We ran ωB97M-V//r²SCAN+rVV10 on SF6 on α-cristobalite SiO2(101) with 2.4 trimethylsiloxy and 2.4 OH groups per nm² (coverage 0.61 per nm², intact) (remark: not checked against measurements; one of several forms of this termination) and found that its adsorption energy (negative if bound) is -0.25 eV.
We ran HSE06-D3//r²SCAN+rVV10 on H2S on Si(100)-(2×1) with each dimer atom capped by a single H (coverage 0.85 per nm², intact) (remark: not checked against measurements) and found that its adsorption energy (negative if bound) is -0.27 eV.
When tBuNH2 adsorbed on Ru(0001), with a quarter layer of O in hcp hollows (2×2) (coverage 0.99 per nm², intact) is calculated with r²SCAN+rVV10 (remark: not checked against measurements), the adsorption energy (negative if bound) is -1.77 eV.
When EtOH adsorbed on amorphous Si3N4 with 4.3 NH2 and 4.3 NH per nm² (coverage 0.86 per nm², intact) is calculated with r²SCAN+rVV10 (remark: not checked against measurements; one small patch, and a learned potential made the glass; the surface is metastable, as it has a lower form), the adsorption energy (negative if bound) is -0.84 eV.
We ran rev-vdW-DF2//r²SCAN+rVV10 on hexafluorobutadiene adsorbed on fluorinated α-Al2O3(0001), with 15.3 bridging F per nm² (coverage 0.73 per nm², intact) (remark: not checked against measurements) and found that its adsorption energy (negative if bound) is -0.29 eV.
We ran ωB97M-V//r²SCAN+rVV10 on H2O2 adsorbed on the clean m-HfO2(-111) surface (coverage 0.76 per nm², intact) (remark: at best metastable, as a reacted form is lower in r2SCAN+rVV10) and found that its adsorption energy (negative if bound) is -1.46 eV.
We ran RPBE on NH2 adsorbed on bare TiN(100) (coverage 0.86 per nm², intact) (remark: the same calculation in r2SCAN+rVV10 missed its lab check) and found that its adsorption energy (negative if bound) is -2.48 eV.
We ran r²SCAN+rVV10//rev-vdW-DF2 on MoBr4 on Zn-precovered Mo(110) (14.3 Zn/nm²) (1.12 nm² cell) (remark: the same calculation in rev-vdW-DF2 missed its lab check on clean surfaces) and found that its adsorption energy (negative if bound) is -3.15 eV.